Calculated properties

We ran PBE0-D3(BJ)/SMD//B3LYP-D4 on OH⁻-induced Si–C bond scission in Si(OH)3–CH3 (low-k OSG cluster model) in aqueous solution (no extra explicit H2O, [etchant] = 1 M, associative mechanism) (remark: this method missed its lab check; B3LYP-D4 and ωB97M-V disagree, so the saddle may be misplaced; with so few waters the barrier may be far off) and found that its Gibbs energy barrier at 25 °C (largest rise from the reactants or any minimum reached first) is 114.8 kJ/mol and its log10 of the Eyring rate per bond in s⁻¹ (25 °C, 1 mol/L of etchant) is -7.3.
When Si–N bond breaking mediated by two HF in the SiCN model compound Si(CH3)2(NH2)-NHSiH3 in water (3 additional explicit water molecules, 1 M preassociated etchant, associative pathway) is calculated with ωB97M-V/C-PCM//B3LYP-D4 (remark: this method missed its lab check; ωB97M-V's Si-N barriers are far below those from measured etch rates), the Gibbs energy barrier at 25 °C (largest rise from the reactants or any minimum reached first) is 37.8 kJ/mol and the log10 of the Eyring rate per bond in s⁻¹ (25 °C, 1 mol/L of preassociated etchant) is 6.2.
When water attack on cluster-modeled GeO2 (Ge(OH)3-OGe(OH)3) with Ge-O bond rupture in aqueous solution (1 further explicit water, in pure water, associative path) is calculated with PBE0-D3(BJ)/SMD//B3LYP-D4 (remark: this method missed its lab check), the Gibbs energy barrier at 25 °C (largest rise from the reactants or any minimum reached first) is 68.4 kJ/mol and the log10 of the Eyring rate per bond in s⁻¹ (25 °C, in pure water) is 0.8.
We ran ωB97M-V/C-PCM//B3LYP-D4 on Si-O bond breaking by F⁻(aq) in SiO2 modeled as a Si(OSiH3)F2-OSiH3 cluster (plus 2 explicit H2O, etchant conc. 1 M, proceeding associatively on a path other than the lowest found) (remark: this method missed its lab check; rough, as a constrained structure stands in for a saddle) and found that its Gibbs energy barrier at 25 °C (largest rise from the reactants or any minimum reached first) is 63.4 kJ/mol.
When Si–N bond cleavage in SiF3-NHSi(NH2)3 (silicon nitride cluster model) via acid hydrolysis with aqueous H3O⁺ (3 additional explicit H₂O, etchant at 1 mol L⁻¹, associative reaction path) is calculated with r2SCAN-D4/SMD//B3LYP-D4 (remark: this method missed its lab check; ωB97M-V's Si-N barriers are far below those from measured etch rates), the Gibbs energy barrier at 25 °C (largest rise from the reactants or any minimum reached first) is 22.0 kJ/mol and the log10 of the Eyring rate per bond in s⁻¹ (25 °C, 1 mol/L of etchant) is 8.9.
When the aqueous cleavage of the Si-P bond of SiH2(OH)-PH2 (a cluster model of phosphorus-doped silicon) by HF2⁻ with NH4⁺ (3 additional explicit water molecules, 1 M preassociated etchant, associative pathway) is calculated with DLPNO-CCSD(T)/CBS//B3LYP-D4 plus ωB97M-V/SMD solvation (remark: this method missed its lab check), the Gibbs energy barrier at 25 °C (largest rise from the reactants or any minimum reached first) is 65.8 kJ/mol and the log10 of the Eyring rate per bond in s⁻¹ (25 °C, 1 mol/L of preassociated etchant) is 1.3.
When wet-etch acid hydrolysis of the Si-O bond of Si(CF3)(OH)2-OSiH3 by H3O⁺ in water (cluster model of a low-κ film or silane monolayer) (3 additional explicit H₂O, etchant at 1 mol L⁻¹, associative reaction path) is calculated with ωB97M-V/SMD//B3LYP-D4 (remark: this method missed its lab check; probably too high, as the hydronium must stay beside the bond), the Gibbs energy barrier at 25 °C (largest rise from the reactants or any minimum reached first) is 82.5 kJ/mol, the log10 of the Eyring rate per bond in s⁻¹ (25 °C, 1 mol/L of etchant) is -1.7 and the log10 of the second-order Eyring rate constant per bond in L mol⁻¹ s⁻¹ (25 °C, dilute limit) is -1.7.
When the SiH2(GeH3)-H cluster modelling SiGe, with its Si-H bond oxidized by H2O2 + HF in aqueous solution (+3 explicit H2O, [preassociated etchant] = 1 M, stepwise oxidation) is calculated with ωB97M-V/C-PCM//B3LYP-D4 (remark: this method missed its lab check), the Gibbs energy barrier at 25 °C (largest rise from the reactants or any minimum reached first) is 142.9 kJ/mol and the log10 of the Eyring rate per bond in s⁻¹ (25 °C, 1 mol/L of preassociated etchant) is -12.2.